Calculated properties

Formula & System & Functional & Remark & Result \\
\hline
intact O2 molecule in the interstitial space of amorphous In–Ga–Zn oxide (In/Ga/Zn = 4/1/1) & site next to a void, relaxing at q = 0 to triplet O2 with no O–metal bonds, Fermi level at the CBM, referenced to gas-phase O2 & HSE06 (relaxed in HSE06) & a learned potential made the glass; not checked against measurements, and a related check on crystals missed; without dispersion; one site in one model & charged-state formation energy (q = 0) 0.62 eV; charged-state formation energy (q = -1) 0.05 eV; charged-state formation energy (q = -2) 0.17 eV \\
TaH2(NH2)Cp2 adsorbed on N-terminated ε-TaN(10-11) & - & optB88-vdW//rev-vdW-DF2 & the same calculation in rev-vdW-DF2 missed its lab check & reaction energy to form it from solid tantalum and gaseous CH4, NH3 and H2 6.13 eV \\
interstitial O in amorphous In-Ga-Zn oxide (In:Ga:Zn = 5:1:6) & at a site where it rests at charge 0 as a peroxide ion, with O bonded to In at 2.17 Å, Zn at 2.21 Å, In at 2.55 Å, and O bonded to In at 2.13 Å, In at 2.38 Å, In at 2.41 Å, Fermi level at the conduction band minimum, against ½O2 & HSE06 & a learned potential made the glass; not checked against measurements, and a related check on crystals missed; one site in one model & charged-state formation energy (q = 0) 0.53 eV; charged-state formation energy (q = -2) -0.48 eV \\
SiH2I adsorbed on Si-terminated NbSi2(10-12) & - & optB88-vdW//rev-vdW-DF2 & the same calculation in rev-vdW-DF2 missed its lab check; a bond is so stretched that an adsorbate may be little more than its pieces & E_form (ref. SiH4(g), HI(g), H2(g)) -1.86 eV \\
adsorbed Rh(cyclo-CH2CH2CHCHCH2CHCHCH) on the (211) facet of rhodium & - & r²SCAN+rVV10//rev-vdW-DF2 & the same calculation in rev-vdW-DF2 missed its lab check; the slab's lower magnetic state isn't used & formation energy w.r.t. Rh(s) + CH4(g) + H2(g) 6.62 eV \\
Al atom adsorbed on the Mo(321) surface & - & rev-vdW-DF2 & this method missed its lab check & formation energy against Al(s) -1.28 eV \\
Si(CH3)3* on Ir(111) & - & r²SCAN+rVV10//rev-vdW-DF2 & the same calculation in rev-vdW-DF2 missed its lab check & E_form (ref. CH4(g), SiH4(g), H2(g)) -0.91 eV \\
AlCp adsorbed on Al/Ir-terminated IrAl(110) & - & RPBE//rev-vdW-DF2 & the same calculation in rev-vdW-DF2 missed its lab check & formation energy (against AlCp(g)) -2.67 eV; formation energy w.r.t. Al(s) + CH4(g) + H2(g) 4.56 eV \\
Si(CH3)2(OC(CH3)(CHC(CH3)(O)))* on Co(0001) & - & rev-vdW-DF2 & this method missed its lab check & formation energy w.r.t. CH4(g) + H2O(g) + SiH4(g) + H2(g) 3.37 eV \\
Co(CH3N(CH3)CH2CHN(CH3)CH3)Cl2 adsorbed on Al/Co-terminated CoAl(110) & - & optB88-vdW//rev-vdW-DF2 & the same calculation in rev-vdW-DF2 missed its lab check; some starts fell apart, so it may be short-lived & E_f [Co(s)/CH4(g)/NH3(g)/HCl(g)/H2(g) references] 3.01 eV \\
one extra H2O molecule (intact or dissociated into two OH groups) in amorphous In-Ga-Zn-O (In:Ga:Zn = 2:3:1) & at a site beside a void where it rests at charge 0 as two hydroxyls, with O bonded to In at 2.09 Å, In at 2.21 Å, and O bonded to Zn at 1.94 Å, In at 2.14 Å, Fermi level at the conduction band minimum, against water vapour & HISS & a learned potential made the glass; not checked against measurements, and a related check on crystals missed; without dispersion; one site in one model & charged-state formation energy (q = 0) -0.95 eV \\
SiOC(CH3)(CHC(CH3)(O)) adsorbed on Pt(111) & - & RPBE//rev-vdW-DF2 & the same calculation in rev-vdW-DF2 missed its lab check; some starts fell apart, so it may be short-lived & formation energy w.r.t. CH4(g) + H2O(g) + SiH4(g) + H2(g) 5.17 eV \\